crystal; symmetry; functional; calculated band gap, with any spin-orbit shift, less the depth of the self-trapped hole's level [eV]
AlO; Pnnm; derived from HSE06, and from the study of self-trapping (r2SCAN, with the carrier's self-interaction removed), with any spin-orbit correction; 1.94
Ba₃Y₂F₁₂; P4/mbm; derived from HSE06, and from the study of self-trapping (r2SCAN, with the carrier's self-interaction removed), with any spin-orbit correction; 4.70